Simulation summary

| compound | case | theory | remark | quadrupole coupling C_Q of ¹¹⁵In [MHz] |
|---|---|---|---|---|
| amorphous InGaZnO₄ quenched at 3 K/ps | In atom (bonded to 4 O and 1 H; to 5 O without the defect; 1.91 Å from the defect) at an O vacancy holding two H (charge 0; as two H on metals; the missing O was bonded to 2 In, 1 Ga and 1 Zn; nearest metals Ga at 1.7 Å, Zn at 2.0 Å, In at 2.2 Å, In at 2.6 Å and Zn at 3.3 Å) | LAK on r2SCAN geometries | such values missed their lab check, which had only other elements; a learned potential made the glass | 366 |